With r2SCAN+rVV10 with independent particles and HSE06's gap, at long wavelengths, we obtain for K2Sb2B2O7 [P-3m1] (gap: HSE06, wavelength: 589, thickness: 500) a long-wavelength refractive index (IPA) of 1.94 and a long-wavelength birefringence in the independent-particle approximation of 0.160.